Simulation summary

PtAl2 (Fm-3m), free-standing 0.83 nm thick (110) film, 4 atomic layers, 300 K, current along [1-10]; r²SCAN (remark: not checked against measurements); ballistic electrical conductance per unit width with a rigid -0.2 eV shift of the Fermi level 6.80 G₀/nm; ballistic electrical conductance per unit width with a rigid -0.1 eV shift of the Fermi level 7.42 G₀/nm; ballistic electrical conductance per unit width with a rigid +0.1 eV shift of the Fermi level 7.09 G₀/nm; ballistic electrical conductance per unit width with a rigid +0.2 eV shift of the Fermi level 8.09 G₀/nm